{"compound": "WAlO4", "space_group": "C2/m", "system": "+1.5% shear strain between [100] and [010]", "method": "PET-MAD-S 1.6+D3(BJ) (machine-learned potential)", "elastic strain energy [meV atom⁻¹]": 1.026, "shear stress component [GPa]": 2.285}